Computed values

formula & system & functional & remark & IR intensity gain per cell, expressed as a single line of equal peak height [km/mol] \\
\hline
adsorbate-free Ge(001)-(2x1) & gain peak (mostly the Si-H stretch of SiH3 bonded to Si) in the infrared difference spectrum (after less before, reacting groups only, field normal to the surface, 20 cm-1 line width) of the step Si2H6(g) → Si2H5* + H* (at neighbouring atoms of two dimers in one row (bare Ge and bare Ge)), computational cell 2.6 nm² in area & r²SCAN+rVV10 & not checked against measurements; this method's intensities are noisy on Si and Ge, and weak ones by twofold or more; the product may have lower forms & 15 \\
α-cristobalite SiO$_2$(101) surface with 4.9 single silanol groups per nm² & gain peak (mostly the bend of OH bonded to Mo and Si) in the infrared difference spectrum (after less before, reacting groups only, field normal to the surface, 20 cm-1 line width) of the step Mo(CO)6 → Mo(CO)5* + CO, computational cell 1.6 nm² in area & r²SCAN+rVV10 & not checked against measurements; the product may have lower forms & 49 \\
otherwise H-saturated Si(110) surface & gain peak (mostly the Si-H stretch of SiH bonded to three Si) in the infrared difference spectrum (after less before, reacting groups only, field normal to the surface, 20 cm-1 line width) of the step SiH2Cl2(g) → SiH2Cl* + Cl* (at two bonded surface atoms (bare Si and bare Si)), computational cell 1.3 nm² in area & r²SCAN+rVV10 & not checked against measurements; this method's intensities are noisy on Si and Ge, and weak ones by twofold or more; the product may have lower forms & 5.0 \\
(0001)-oriented β-Si$_3$N$_4$ with 6.0 NH$_2$ and 6.0 NH surface species per nm² & gain peak (mostly the bend of NH bonded to two Si; the 2nd highest in wavenumber of 3 such) in the infrared difference spectrum (after less before, reacting groups only, field normal to the surface, 20 cm-1 line width) of the step N-H* + SiH2I2 → N-SiH2I* + HI, computational cell 1.5 nm² in area & r²SCAN+rVV10 & not checked against measurements; the product may have lower forms & 9.9 \\
α-Al$_2$O$_3$(0001) (hydroxylated, bridging OH: 15.3 nm⁻²) & gain peak (mostly the antisymmetric C-H stretch of CH3 bonded to C; the lower in wavenumber of 2 such) in the infrared difference spectrum (after less before, reacting groups only, field normal to the surface, 20 cm-1 line width) of the step O-H* + Hf(MeCp)2Me(OMe) → O-Hf(MeCp)2(OMe)* + CH4, computational cell 1.4 nm² in area & r²SCAN+rVV10 & not checked against measurements; the product may have lower forms & 14 \\
hydroxylated ($\bar{1}$11)-oriented monoclinic HfO$_2$ surface with 2.3 × 10¹⁴ terminal and 2.3 × 10¹⁴ bridging OH per cm² & gain peak (mostly the antisymmetric deformation of CH3 bonded to Si; the lower in wavenumber of 2 such) in the infrared difference spectrum (after less before, reacting groups only, field normal to the surface, 20 cm-1 line width) of the step O-H* + SiMe3Cl → O-SiMe3* + HCl, computational cell 1.3 nm² in area & r²SCAN+rVV10 & not checked against measurements; the product may have lower forms & 3.1 \\